DFT results

β-silicon nitride, antisite Si on the N sublattice (SiN) by r2SCAN, against HSE06's band edges => donor CTL below the CB minimum 2.14 eV, energy of the defect's acceptor level (E<sub>VBM</sub> = 0) 4.28 eV, deepest defect level measured from the nearest band edge 2.14 eV, peak emission energy E<sub>em</sub> of the defect 3.55 eV, classical energy barrier to non-radiative capture at the defect 4.29 eV
ZnIn4P4S in R3m, (10-11) surface by r2SCAN+rVV10 => surface energy per unit area 1.0 J/m²
TiSi<sub>2</sub>O<sub>6</sub> in C2 by HSE06 => theoretical direct band gap 6.30 eV
TlCu<sub>15</sub>Mo<sub>8</sub>O<sub>32</sub> in C2 by r2SCANh => theoretical band gap including spin-orbit coupling 2.21 eV, mass density 5.14 g cm⁻³, energy above the convex hull of competing phases 55 meV atom⁻¹